Calculated properties

a shorted capacitor of polar (Pca21) HfO2 (001) between Ru(0001) electrodes, 8 cation planes thick, hcp Ru strained to fit the film, abrupt single-domain model, polarization counted from cubic fluorite / PBEsol on r²SCAN+rVV10 geometries (remark: not checked against measurements; the electrode is strained by up to 6.4%) / internal electric field along the film normal (positive along the polarization) 1.1 MV/cm
Al located at the Σ5 (001) twist grain boundary of fcc Ir, most stable solute configuration, Γ = 1/0.74 atoms/nm² / DFT (r2SCAN) / distance from the Al solute to the nearest Ir atom 2.47 Å / q_Bader of the Al solute 2.25 e / Voronoi atomic volume of segregated Al 14.9 Å3